Computed values

compound, system, functional, remark, result
amorphous SiO2 slab bearing 4.1 surface Si-CH3 groups per nm², "inhibitor layer of aniline (bound by aniline → C6H6N* + H*, opening a bond of the surface), lateral cell area: 1.45 nm²", rev-vdW-DF2//r2SCAN+rVV10, r2SCAN+rVV10 missed its lab check on layers' densities and losses; one patch of a glass that a learned potential made; sensitive to the site; the slab may have a lower form; this layer may not form, saturation coverage (until sites run out or further molecules gain over 1.2 eV less than the first) 2.8 molecules per nm²
Cu(111) (clean surface), "inhibitor layer of p-toluidine (bound by toluidine → C7H8N* + ½ H2), lateral cell area: 1.48 nm²", RPBE//r2SCAN+rVV10, r2SCAN+rVV10 missed its lab check on layers' densities and losses, saturation coverage (until sites run out or further molecules gain over 0.5 eV less than the first) 4.7 molecules per nm²
bare amorphous Al2O3, "inhibitor layer of aniline (bound by aniline → C6H6N* + H*), 1.11 nm² cell", rev-vdW-DF2//r2SCAN+rVV10, r2SCAN+rVV10 missed its lab check on layers' densities and losses; one patch of a glass that a learned potential made, saturation coverage (until sites run out or further molecules gain over 0.7 eV less than the first) 2.7 molecules per nm²
a-HfO2 (6.7 OH/nm²), "inhibitor layer of pyridine (bound by pyridine → pyridine*), lateral cell area: 1.19 nm²", rev-vdW-DF2//r2SCAN+rVV10, r2SCAN+rVV10 missed its lab check on layers' densities and losses; one more molecule would fit; one patch of a glass that a learned potential made; this layer may not form, saturation coverage (until sites run out or further molecules gain over 0.5 eV less than the first) 1.7 molecules per nm²